Calculated properties

When the BaMgY₂O₅ (1 0 0) surface (space group Immm) (3.8 Å thick film) is calculated with mBEEF, the ionization potential (IP) is 4.59 eV.
We ran DFT-LDA on the KSnBr₃ (1 0 0) surface (space group Cmcm) (6.4 Å thick film) and found that its ionization potential (IP) is 4.51 eV.
When the RaBe₂P₂ (1 0 0) surface (space group I4/mmm) (9.4 Å thick film) is calculated with r2SCAN meta-GGA, the ionization potential (IP) is 3.92 eV.
When the (100) surface of Al5PAsSb3 (space group Imm2) (8.4 Å film) is calculated with HSE06 hybrid DFT, the ionization potential (IP) is 5.24 eV.